Relaxed structures from a DFT study of P on In's site near the interface of pseudomorphic In0.5Ga0.5As on InP(001)

They can include metastable forms and reference structures, such as a clean host or a free molecule. Learned potentials proposed many of the starting structures, and made any amorphous part.

A periodic cell (As112Ga48In143P81), relaxed in HSE06:
384
Lattice="11.8138 11.8138 0 -11.8138 11.8138 0 0 0 35.5036" pbc="T T T"
As -1.547 1.575 0.743
As 1.525 4.346 0.743
As -7.447 7.478 0.745
As -1.542 7.481 0.746
As 4.364 7.485 0.743
As -4.377 10.25 0.746
As 1.529 10.253 0.746
As 7.436 10.258 0.742
As -7.449 13.388 0.744
As -1.539 13.388 0.745
As 4.367 13.39 0.745
As -4.377 16.16 0.744
As 1.533 16.158 0.745
As 7.434 16.158 0.745
As -1.538 19.297 0.744
As 1.528 22.063 0.744
Ga -2.961 2.958 2.231
Ga 2.946 2.959 2.227
In -5.912 5.912 2.182
In -0.006 5.912 2.182
In 5.901 5.915 2.177
Ga -8.865 8.863 2.228
Ga -2.958 8.864 2.232
Ga 2.948 8.867 2.231
Ga 8.856 8.868 2.226
In -5.912 11.819 2.179
In -0.005 11.819 2.182
In 5.902 11.821 2.181
In 11.806 11.819 2.175
Ga -2.958 14.772 2.228
Ga 2.95 14.772 2.232
In -0.003 17.726 2.178
As -1.6 4.455 3.674
As 4.307 4.456 3.67
As -4.311 7.361 3.675
As 1.595 7.363 3.674
As -7.505 10.361 3.67
As -1.598 10.361 3.675
As 4.308 10.363 3.674
As 10.214 10.363 3.672
As -10.221 13.269 3.67
As -4.311 13.268 3.671
As 1.597 13.269 3.675
As 7.502 13.27 3.676
As -1.598 16.268 3.67
As 4.309 16.268 3.675
As -4.312 19.178 3.67
As 1.596 19.175 3.672
In -0.002 2.954 5.121
In -5.908 8.861 5.12
In -0.001 8.861 5.123
In 5.906 8.862 5.12
In -5.908 14.769 5.117
In -0.001 14.769 5.12
In 5.906 14.768 5.125
In -0.001 20.675 5.117
Ga -2.954 5.906 5.166
Ga 2.953 5.907 5.162
Ga -8.861 11.813 5.158
Ga -2.954 11.814 5.162
Ga 2.954 11.814 5.165
Ga 8.859 11.814 5.163
Ga -2.954 17.721 5.158
Ga 2.953 17.721 5.163
As -4.319 4.418 6.616
As 1.587 4.419 6.611
As -1.581 7.387 6.614
As 4.326 7.388 6.611
As -10.226 10.326 6.607
As -4.32 10.326 6.611
As 1.588 10.325 6.614
As 7.494 10.326 6.612
As -7.488 13.294 6.607
As -1.581 13.295 6.61
As 4.326 13.294 6.615
As 10.232 13.295 6.612
As -4.319 16.233 6.607
As 1.587 16.233 6.611
As -1.581 19.2 6.606
As 4.326 19.202 6.611
In -5.904 5.904 8.082
In 0.004 5.902 8.084
Ga -8.857 8.856 8.08
Ga -2.95 8.856 8.083
Ga 2.958 8.854 8.085
In -11.808 11.808 8.078
In -5.904 11.811 8.079
In 0.003 11.81 8.082
In 5.912 11.809 8.085
Ga -8.856 14.76 8.079
Ga -2.95 14.763 8.079
Ga 2.956 14.763 8.083
Ga 8.865 14.76 8.086
In -5.902 17.716 8.079
In 0.003 17.717 8.08
Ga -2.948 20.666 8.077
As 4.325 4.419 9.546
As -7.491 10.329 9.548
As 10.235 10.322 9.543
As -10.214 13.281 9.548
As -4.308 13.283 9.548
As -1.584 16.236 9.548
As -4.306 19.188 9.547
As 1.597 19.191 9.549
As -1.583 4.421 9.554
As -4.309 7.376 9.552
As 1.601 7.373 9.554
As -1.584 10.329 9.55
As 4.324 10.329 9.553
As 1.598 13.283 9.551
As 7.509 13.279 9.557
As 4.32 16.238 9.55
In 0.011 2.941 11.021
Ga -2.947 5.897 11.022
Ga 2.966 5.891 11.019
In 5.919 8.849 11.019
In -5.9 8.853 11.021
In 0.008 8.851 11.021
Ga -8.851 11.804 11.019
Ga -2.946 11.805 11.019
Ga 2.961 11.806 11.021
Ga 8.879 11.792 11.017
In -5.898 14.757 11.02
In 0.006 14.759 11.021
In 5.912 14.76 11.019
Ga -2.945 17.71 11.018
Ga 2.958 17.715 11.019
In 0.009 20.664 11.023
As -4.315 4.426 12.489
As 1.603 4.417 12.49
As -1.574 7.364 12.49
As 4.343 7.355 12.485
As -10.217 10.333 12.492
As -4.311 10.333 12.489
As 1.596 10.332 12.49
As 7.514 10.323 12.488
As -7.477 13.267 12.488
As -1.573 13.269 12.489
As 4.33 13.275 12.49
As 10.25 13.255 12.486
As -4.309 16.238 12.488
As 1.591 16.244 12.489
As -1.572 19.174 12.491
As 4.33 19.181 12.489
Ga -2.942 8.849 13.942
Ga 2.973 8.841 13.927
Ga -8.849 8.851 13.944
Ga -8.84 14.746 13.944
Ga 8.871 14.738 13.921
Ga -2.942 14.751 13.94
Ga 2.957 14.76 13.94
In -5.9 5.899 13.981
In 0.016 5.889 13.972
In -11.789 11.8 13.995
In -5.893 11.801 13.982
In 0.01 11.799 13.983
In 5.931 11.804 13.963
In -5.888 17.703 13.986
In 0.008 17.707 13.988
Ga -2.938 20.648 13.95
As -1.578 4.363 15.395
As 4.338 4.38 15.433
As -4.299 7.393 15.427
As 1.623 7.381 15.411
As -7.482 10.297 15.435
As -1.584 10.299 15.432
As 4.347 10.294 15.398
As 10.226 10.303 15.432
As -10.176 13.288 15.449
As -4.294 13.297 15.429
As 1.608 13.302 15.427
As 7.508 13.307 15.425
As -1.583 16.197 15.435
As 4.315 16.214 15.428
As -4.285 19.182 15.447
As 1.604 19.212 15.432
Ga -2.937 5.855 16.828
Ga 2.996 11.795 16.834
In 0.019 2.933 16.913
Ga 2.976 5.884 16.863
In 0.028 8.833 16.905
In 5.926 8.842 16.911
In -5.883 8.854 16.935
Ga -8.808 11.795 16.906
Ga -2.941 11.8 16.88
Ga 8.865 11.808 16.868
In -5.882 14.743 16.937
In 0.002 14.74 16.937
In 5.91 14.761 16.926
Ga -2.936 17.67 16.906
Ga 2.959 17.712 16.875
In 0.009 20.666 16.927
As 1.567 4.486 18.344
As -1.497 7.207 18.278
As 4.405 7.261 18.343
As 1.603 10.398 18.292
As -4.37 4.521 18.35
As -10.269 10.424 18.364
As -4.324 10.395 18.376
As 7.443 10.425 18.351
As -7.358 13.16 18.417
As -1.507 13.15 18.38
As 4.368 13.195 18.352
As 10.283 13.196 18.35
As -4.333 16.254 18.418
As 1.536 16.326 18.358
As -1.53 19.097 18.364
As 4.379 19.101 18.358
In -2.951 2.955 19.905
In 0.029 5.883 19.936
In -2.836 8.793 19.856
In 2.975 8.833 19.888
In -8.853 8.852 19.915
In 8.859 8.86 19.91
In 0.042 11.69 19.924
In -8.831 14.74 19.909
In 2.938 14.752 19.923
In 0.001 0.001 19.957
In -5.898 5.913 19.967
In -5.803 11.766 20.044
In 5.904 11.811 19.953
In -2.906 14.671 20
In -5.883 17.695 19.956
In 0.008 17.715 19.962
P -1.39 10.203 21.296
P 1.467 1.505 21.407
P -1.47 4.417 21.399
P 1.536 7.34 21.382
P -4.406 7.428 21.385
P 7.369 7.411 21.408
P -7.386 10.331 21.423
P 4.426 10.316 21.4
P 1.435 13.279 21.392
P 7.375 13.313 21.402
P -7.347 16.192 21.409
P -1.484 16.236 21.426
P 4.432 16.221 21.406
P 1.47 19.221 21.418
P -1.475 22.134 21.407
P -4.36 13.237 21.685
In 0.029 8.824 22.789
In -0.007 2.965 22.898
In -2.954 5.92 22.855
In 2.985 5.876 22.862
In -5.837 8.934 22.866
In 5.893 8.869 22.898
In -8.878 11.829 22.874
In 2.936 11.814 22.857
In 8.854 11.82 22.861
In -0.073 14.707 22.875
In 5.904 14.768 22.896
In -2.97 17.742 22.876
In 2.956 17.722 22.867
In -0.007 20.682 22.901
P -3.031 11.914 22.991
In -5.93 14.791 22.981
P -4.429 4.447 24.344
P -7.351 7.428 24.326
P -1.48 7.415 24.317
P 1.435 10.343 24.315
P -4.384 10.61 24.307
P -1.745 13.264 24.323
P 4.413 13.287 24.344
P 1.435 16.22 24.329
P 1.46 4.461 24.356
P 4.399 7.4 24.356
P -10.343 10.354 24.359
P 7.378 10.352 24.352
P -7.448 13.319 24.387
P 10.325 13.293 24.351
P -4.461 16.313 24.387
P -1.491 19.204 24.36
In -2.933 8.952 25.748
In -0.013 0.013 25.829
In -2.963 2.965 25.82
In -5.909 5.928 25.806
In -0.029 5.942 25.814
In -8.856 8.871 25.813
In 2.913 8.891 25.811
In 8.847 8.876 25.83
In -0.092 11.801 25.751
In 5.894 11.824 25.821
In 2.934 14.772 25.807
In -0.008 17.722 25.816
In 2.903 2.992 25.856
In 5.867 5.961 25.857
In -5.959 11.897 25.873
In -3.036 14.835 25.885
P -4.431 7.457 27.229
P 1.403 13.294 27.232
P 1.446 1.492 27.316
P -1.492 4.453 27.289
P 4.403 4.459 27.316
P 1.452 7.407 27.295
P 7.367 7.415 27.316
P 10.327 10.35 27.301
P -7.4 10.355 27.303
P -1.503 10.367 27.307
P 4.405 10.354 27.288
P 7.37 13.302 27.292
P -1.49 16.273 27.311
P 4.417 16.261 27.273
P 1.473 19.206 27.281
P -4.472 13.333 27.353
In -2.973 5.956 28.73
In 2.905 11.836 28.731
In -0.028 2.978 28.777
In 2.924 5.937 28.781
In -5.911 8.878 28.758
In -0.018 8.88 28.769
In 5.88 8.89 28.776
In -8.881 11.831 28.781
In -2.978 11.84 28.79
In 8.846 11.829 28.77
In -5.948 14.809 28.813
In -0.017 14.775 28.76
In 5.89 14.785 28.754
In -2.97 17.749 28.786
In 2.946 17.73 28.76
In -0.005 20.682 28.762
P -1.501 1.5 30.246
P 1.46 4.442 30.25
P -4.438 4.457 30.212
P -7.394 7.404 30.229
P -1.504 7.411 30.236
P 4.406 7.413 30.25
P -4.443 10.344 30.249
P 1.463 10.353 30.236
P 7.372 10.35 30.246
P -1.495 13.318 30.25
P 4.392 13.312 30.212
P 1.471 16.245 30.23
P -1.488 19.225 30.248
P 1.467 22.152 30.246
P -7.416 13.313 30.262
P -4.439 16.266 30.262
In -0.016 0.014 31.697
In -2.975 2.982 31.72
In 2.928 2.973 31.747
In -5.917 5.92 31.689
In -0.023 5.927 31.697
In 5.888 5.934 31.71
In -8.867 8.87 31.73
In -2.968 8.875 31.739
In 2.934 8.884 31.735
In 8.847 8.88 31.736
In -5.924 11.828 31.706
In -0.014 11.829 31.702
In 5.879 11.837 31.683
In -2.967 14.785 31.743
In 2.941 14.779 31.727
In -0.008 17.729 31.693
P 1.453 1.465 33.197
P -1.489 4.465 33.189
P 4.421 4.467 33.196
P -4.448 7.371 33.191
P 1.455 7.379 33.189
P 7.369 7.381 33.197
P -7.39 10.366 33.194
P -1.482 10.37 33.194
P 4.423 10.377 33.189
P 10.332 10.372 33.193
P -4.447 13.281 33.195
P 1.463 13.283 33.191
P 7.359 13.29 33.176
P -1.477 16.279 33.194
P 4.427 16.275 33.183
P 1.465 19.184 33.187
In -0.018 2.966 34.644
In -5.916 8.868 34.646
In -0.011 8.873 34.648
In 5.895 8.879 34.644
In -5.919 14.78 34.646
In -0.007 14.778 34.646
In 5.895 14.78 34.642
In -0.008 20.683 34.639
In -2.966 5.918 34.693
In 2.937 5.923 34.691
In -8.873 11.823 34.692
In -2.964 11.824 34.694
In 2.943 11.827 34.693
In 8.843 11.832 34.681
In -2.962 17.733 34.692
In 2.947 17.728 34.687

A periodic cell (As112Ga48In143P81, charge -1, net moment 1 μB), relaxed in HSE06:
384
Lattice="11.8138 11.8138 0 -11.8138 11.8138 0 0 0 35.5036" pbc="T T T"
As -1.543 1.565 0.74
As 1.531 4.338 0.742
As -7.448 7.471 0.741
As -1.54 7.473 0.743
As 4.366 7.474 0.743
As -4.377 10.243 0.742
As 1.529 10.243 0.744
As 7.435 10.242 0.743
As -7.447 13.38 0.742
As -1.541 13.379 0.743
As 4.365 13.378 0.744
As -4.377 16.149 0.744
As 1.529 16.148 0.744
As 7.436 16.149 0.742
As -1.541 19.285 0.744
As 1.529 22.055 0.742
Ga 2.95 2.953 2.225
In -0.003 5.907 2.176
In 5.903 5.907 2.176
Ga -2.957 8.86 2.226
Ga 2.95 8.86 2.227
Ga 8.856 8.859 2.227
In -5.91 11.813 2.176
In -0.003 11.813 2.178
In 5.903 11.812 2.177
In 11.809 11.813 2.174
Ga -2.957 14.766 2.227
Ga 2.949 14.765 2.228
Ga 8.856 14.765 2.225
In -0.004 17.719 2.177
In 5.903 17.719 2.176
Ga 2.95 20.672 2.225
As -1.6 4.452 3.67
As 4.307 4.453 3.671
As -4.313 7.359 3.671
As 1.594 7.359 3.672
As -7.506 10.359 3.67
As -1.6 10.359 3.672
As 4.307 10.359 3.673
As 10.214 10.359 3.671
As -10.22 13.266 3.669
As -4.312 13.266 3.672
As 1.594 13.266 3.674
As 7.501 13.266 3.672
As -1.6 16.266 3.672
As 4.307 16.266 3.672
As -4.313 19.173 3.673
As 1.594 19.172 3.672
In -0.001 2.954 5.117
In -5.908 8.861 5.118
In -0.001 8.861 5.12
In 5.906 8.861 5.12
In -5.908 14.768 5.119
In -0.001 14.768 5.121
In 5.906 14.767 5.12
In -0.001 20.675 5.119
Ga -2.954 5.907 5.159
Ga 2.952 5.907 5.161
Ga -8.861 11.814 5.158
Ga -2.954 11.814 5.161
Ga 2.953 11.814 5.163
Ga 8.859 11.814 5.161
Ga -2.954 17.721 5.161
Ga 2.952 17.721 5.161
As -4.322 4.423 6.609
As 1.584 4.422 6.61
As -1.584 7.391 6.61
As 4.322 7.391 6.611
As -10.229 10.33 6.609
As -4.323 10.329 6.61
As 1.584 10.329 6.612
As 7.491 10.33 6.611
As -7.491 13.298 6.609
As -1.584 13.298 6.611
As 4.323 13.298 6.612
As 10.23 13.299 6.609
As -4.323 16.236 6.611
As 1.584 16.237 6.612
As -1.584 19.205 6.61
As 4.323 19.206 6.61
In 0.003 0.003 8.079
Ga -2.951 2.956 8.08
Ga 2.955 2.954 8.08
In -5.905 5.909 8.081
In 0.002 5.909 8.081
In 5.908 5.908 8.082
Ga -8.858 8.863 8.081
Ga -2.952 8.861 8.081
Ga 2.955 8.861 8.083
Ga 8.863 8.862 8.082
In -5.905 11.816 8.081
In 0.002 11.816 8.083
In 5.91 11.816 8.084
Ga -2.952 14.769 8.082
Ga 2.955 14.769 8.083
In 0.002 17.723 8.083
As -1.588 4.432 9.55
As 4.318 4.43 9.549
As -7.495 10.339 9.549
As 10.228 10.339 9.548
As -10.219 13.292 9.549
As -4.313 7.386 9.55
As 1.594 7.385 9.551
As -1.589 10.338 9.55
As 4.318 10.338 9.551
As -4.313 13.292 9.55
As 1.594 13.293 9.551
As 7.503 13.295 9.55
As -1.589 16.245 9.551
As 4.319 16.246 9.55
As -4.313 19.2 9.55
As 1.595 19.201 9.55
In 0.006 2.957 11.022
Ga -2.949 5.91 11.021
Ga 2.957 5.907 11.021
In -5.902 8.865 11.022
In 0.003 8.863 11.023
In 5.91 8.862 11.024
Ga -8.855 11.817 11.021
Ga -2.949 11.816 11.022
Ga 2.957 11.816 11.022
Ga 8.87 11.819 11.019
In -5.903 14.77 11.023
In 0.004 14.771 11.024
In 5.912 14.772 11.023
Ga -2.95 17.724 11.021
Ga 2.959 17.726 11.021
In 0.007 20.68 11.023
As -4.317 4.443 12.492
As 1.59 4.44 12.492
As -1.58 7.377 12.491
As 4.327 7.375 12.49
As -10.221 10.35 12.492
As -4.317 10.348 12.49
As 1.588 10.347 12.49
As 7.498 10.353 12.483
As -7.486 13.284 12.491
As -1.58 13.285 12.49
As 4.328 13.286 12.488
As 10.241 13.284 12.492
As -4.318 16.255 12.49
As 1.59 16.258 12.488
As -1.578 19.194 12.488
As 4.33 19.194 12.491
Ga -2.944 2.957 13.941
Ga -8.849 8.868 13.945
Ga -2.947 8.865 13.944
Ga 2.957 8.86 13.942
Ga 8.868 8.871 13.935
Ga -8.852 14.77 13.945
Ga -2.948 14.771 13.943
Ga 2.959 14.773 13.94
In -5.898 5.915 13.987
In 0.006 5.909 13.986
In -11.797 11.823 13.991
In -5.899 11.818 13.986
In 0.005 11.817 13.987
In 5.915 11.818 13.98
In -5.902 17.722 13.987
In 0.008 17.728 13.982
As -1.589 4.408 15.43
As 4.319 4.404 15.434
As -4.302 7.414 15.434
As 1.6 7.41 15.431
As -7.489 10.317 15.436
As -1.591 10.315 15.431
As 4.32 10.315 15.42
As 10.226 10.321 15.426
As -10.194 13.316 15.443
As -4.304 13.318 15.43
As 1.605 13.321 15.424
As 7.51 13.32 15.426
As -1.589 16.228 15.424
As 4.316 16.227 15.426
As -4.305 19.235 15.418
As 1.606 19.228 15.427
In 0.01 2.956 16.927
Ga -2.94 5.915 16.88
Ga 2.958 5.907 16.875
In -5.89 8.871 16.94
In 0.007 8.867 16.935
In 5.907 8.86 16.925
Ga -8.824 11.823 16.899
Ga -2.94 11.824 16.879
Ga 2.962 11.813 16.865
Ga 8.866 11.818 16.872
In -5.894 14.771 16.937
In 0.004 14.77 16.923
In 5.916 14.777 16.924
Ga -2.947 17.738 16.86
Ga 2.962 17.728 16.876
In 0.016 20.689 16.924
As 1.541 10.447 18.349
As 4.378 13.205 18.346
As -4.356 16.356 18.34
As -1.526 19.12 18.344
As -4.368 4.533 18.358
As 1.547 4.519 18.362
As -1.535 7.306 18.368
As 4.372 7.292 18.36
As -10.259 10.436 18.362
As -4.347 10.432 18.371
As 7.444 10.433 18.352
As -7.384 13.185 18.4
As -1.527 13.205 18.355
As 10.283 13.201 18.355
As 1.541 16.343 18.352
As 4.381 19.112 18.359
In -2.952 2.958 19.913
In -8.83 8.878 19.929
In 2.94 8.865 19.908
In 8.863 8.863 19.909
In -8.842 14.759 19.916
In -2.94 14.785 19.915
In 2.96 14.771 19.911
In -5.896 5.923 19.974
In 0.002 5.909 19.96
In -2.95 8.866 19.964
In -11.806 11.816 19.961
In -5.84 11.795 20.039
In -0.014 11.809 19.98
In 5.904 11.816 19.956
In -5.901 17.713 19.957
In 0.013 17.744 19.954
P 1.478 1.498 21.412
P -1.47 4.41 21.41
P -4.454 7.419 21.439
P 1.465 7.407 21.413
P 7.375 7.41 21.405
P -7.347 10.301 21.447
P 4.432 10.317 21.404
P -1.49 10.353 21.448
P 1.478 13.321 21.401
P 7.376 13.314 21.407
P -7.356 16.205 21.417
P 4.44 16.228 21.405
P -1.458 16.254 21.398
P 1.485 19.234 21.407
P -1.468 22.131 21.408
P -4.341 13.327 21.476
P -2.328 12.472 22.237
In 0.003 2.955 22.901
In -2.955 5.917 22.866
In 2.955 5.898 22.855
In -0.04 8.846 22.908
In 5.901 8.862 22.898
In -8.843 11.816 22.867
In 2.945 11.819 22.856
In 8.86 11.816 22.862
In -5.906 14.739 22.941
In 0.006 14.787 22.89
In 5.903 14.771 22.903
In -2.949 17.728 22.856
In 2.971 17.739 22.867
In 0.007 20.678 22.904
In -5.829 8.928 23.015
P -4.277 10.491 24.217
P -1.548 13.284 24.243
P 1.466 10.34 24.336
P 1.494 16.27 24.346
P -4.431 4.439 24.357
P 1.483 4.436 24.359
P -7.38 7.385 24.357
P -1.513 7.381 24.381
P 4.415 7.38 24.351
P -10.326 10.344 24.358
P 7.385 10.345 24.352
P -7.379 13.254 24.388
P 4.418 13.282 24.353
P 10.331 13.283 24.355
P -4.434 16.268 24.352
P -1.483 19.195 24.355
In -0.016 5.91 25.819
In 5.895 5.913 25.826
In -3.073 8.914 25.758
In 2.934 8.864 25.816
In 8.856 8.861 25.824
In -5.848 11.694 25.763
In -11.812 11.81 25.824
In -0.085 11.778 25.764
In 5.899 11.814 25.823
In -3.007 14.73 25.803
In -8.858 14.755 25.823
In 2.932 14.762 25.818
In 8.854 14.768 25.823
In -0.007 17.71 25.821
In 5.891 17.718 25.833
In 2.954 20.661 25.833
P 1.417 13.27 27.244
P 1.47 1.474 27.303
P -1.481 4.425 27.301
P 4.424 4.43 27.299
P -4.443 7.375 27.299
P 1.465 7.383 27.295
P 7.375 7.386 27.298
P -7.391 10.33 27.302
P -1.52 10.312 27.276
P 4.418 10.336 27.292
P 10.334 10.337 27.3
P -4.468 13.258 27.285
P 7.376 13.288 27.299
P -1.498 16.215 27.266
P 4.415 16.229 27.3
P 1.461 19.188 27.301
In -0.026 8.864 28.748
In 2.914 11.816 28.737
In -0.019 14.753 28.747
In -0.007 2.95 28.769
In -2.967 5.906 28.763
In 2.944 5.907 28.764
In -5.922 8.846 28.762
In 5.895 8.862 28.765
In -8.862 11.804 28.765
In -2.964 11.811 28.751
In 8.854 11.812 28.769
In -5.914 14.751 28.755
In 5.895 14.761 28.769
In -2.96 17.703 28.752
In 2.941 17.712 28.768
In -0.007 20.668 28.77
P 1.475 4.422 30.244
P -1.491 7.388 30.239
P 4.417 7.389 30.241
P -4.436 10.324 30.236
P 1.464 10.326 30.231
P 7.379 10.328 30.242
P -7.398 13.294 30.244
P -1.495 13.291 30.238
P 4.399 13.287 30.227
P 10.325 13.294 30.247
P -4.435 16.229 30.235
P 1.463 16.222 30.232
P 7.38 16.23 30.244
P -1.495 19.193 30.236
P 4.412 19.194 30.248
P 1.473 22.14 30.246
In 2.947 2.95 31.73
In -0.01 5.907 31.691
In 5.901 5.902 31.688
In -2.965 8.858 31.725
In 2.94 8.862 31.722
In 8.851 8.853 31.727
In -5.913 11.807 31.689
In -0.011 11.81 31.688
In 5.888 11.812 31.686
In 11.807 11.809 31.697
In -2.962 14.762 31.726
In 2.939 14.76 31.724
In 8.851 14.764 31.733
In -0.011 17.711 31.689
In 5.898 17.713 31.695
In 2.944 20.667 31.732
P -1.478 4.449 33.19
P 4.431 4.45 33.189
P -4.444 7.358 33.189
P 1.463 7.362 33.188
P -7.385 10.354 33.19
P -1.48 10.354 33.188
P 4.425 10.355 33.188
P 10.333 10.352 33.189
P -10.35 13.267 33.192
P -4.444 13.265 33.189
P 1.46 13.263 33.189
P 7.364 13.263 33.187
P -1.48 16.26 33.19
P 4.424 16.256 33.188
P -4.445 19.171 33.189
P 1.459 19.168 33.189
In -0.006 2.952 34.64
In -5.913 8.857 34.639
In -0.007 8.86 34.639
In 5.899 8.858 34.637
In -5.912 14.765 34.639
In -0.007 14.764 34.639
In 5.898 14.763 34.64
In -0.008 20.669 34.639
In -2.96 5.905 34.686
In 2.948 5.907 34.684
In -8.865 11.811 34.686
In -2.959 11.811 34.685
In 2.945 11.812 34.686
In 8.85 11.81 34.683
In -2.96 17.717 34.686
In 2.946 17.715 34.685
